Simulation summary

- Sn2Ge3Si3 (space group P1, No. 1), point defect Al_Sn (next to 3 Si and 1 Sn), 1 of 8 replaced: MACE-MPA-0 (machine-learned potential) ΔE_sub 0.0 eV
- Mg4AsCl5 (space group P31m, No. 157), point defect Te_Cl (site 2 of 2), 1 of 15 replaced: PBEsol ΔE_sub 3.1 eV
- GeSi5 (space group P-1), Sb substituting for Ge, 1 in 4: optB88-vdW ΔE_sub 1.2 eV
- InGaZnO4 (indium gallium zinc oxide) (space group R3m, No. 160), point defect Cd_Zn, 1 of 7 replaced: SevenNet-0 (machine-learned potential) ΔE_sub 1.0 eV